{"formula": "Σ57 (871)[-111] symmetric tilt grain boundary in bcc Mo", "xc": "PBEsol + Landauer transport", "remark": "the same calculation in r2SCAN missed its lab check", "specific resistance (resistance × area) [fΩ m²]": 0.547, "R̄ [%]": 39.8, "G/A (Landauer) [×10¹⁵ S/m²]": 0.7270}
{"formula": "Σ19 (331)[1-10] symmetric tilt grain boundary in rock-salt ZrN", "xc": "PBEsol + Landauer transport", "remark": "the same calculation in r2SCAN missed its lab check on pure metals' clean boundaries", "specific resistance (resistance × area) [fΩ m²]": 1.11, "R̄ [%]": 55.9, "G/A (Landauer) [×10¹⁵ S/m²]": 0.5046}